r²SCAN predicts that YSiHBrF3 (Pm) has a density ρ of 3.44 g/cm^3, an energy above the convex hull of competing phases of 89 meV atom⁻¹ and a cohesive energy of 4.80 eV per atom.
r2SCAN+rVV10 gives monazite-type CaSO4 a density ρ of 2.85 g/cm^3, an energy above the convex hull of competing phases of 30 meV atom⁻¹ and a cohesive energy of 5.20 eV per atom. As measured, CaSO4 (Cmcm) has a cohesive energy of 2887.8 kJ/mol (298.15 K, enthalpy of atomisation at 298 K). As measured, CaSO4 (anhydrite, Cmcm) has a density of 2.98 g/cm³.
r2SCAN+rVV10 gives BaBi (P-62m) a density ρ of 6.41 g/cm^3, an energy above the convex hull of competing phases of 14 meV atom⁻¹ and a cohesive energy of 3.48 eV per atom.
r²SCAN predicts that ordered Cd0.5Zn0.5Sb (P21/c) has a density ρ of 6.51 g/cm^3, an energy above the convex hull of competing phases of 10 meV atom⁻¹ and a cohesive energy of 1.99 eV per atom.